At the r²SCAN+U level, Ra$_{2}$SrMoO$_{6}$ (space group I4/m, #87) shows a theoretical least direct gap of 2.64 eV.